Calculated properties

We ran SevenNet-0 (machine-learned potential) on the FeB-type YNi(010) surface (4.1 Å slab) and found that its surface energy is 0.97 J/m2.

When a neutral O vacancy (site 1 of 4) in Mg$_{2}$CdZnO$_{4}$ (Pmm2) (32-atom host supercell, chemical potentials taken from the elemental phases) is calculated with r2SCAN+D3(BJ)-ATM, the formation energy is 5.17 eV.

When Cs$_{2}$FI (P4/mbm) is calculated with BLYP, the computed band gap is 2.97 eV.

We ran DFT (PBEsol) on luzonite-type InGa$_{3}$P$_{4}$ and found that its shear modulus (Hill average) is 46.01 GPa, its Young's modulus (Hill average) is 115.7 GPa, its energy of mixing from InP and GaP in the F-43m structure is 21.05 meV/atom, its Poisson's ratio (Hill average) is 0.257, its Vickers hardness (empirical estimate) is 6.947 GPa and its longitudinal speed of sound in a polycrystal is 5.685 km/s.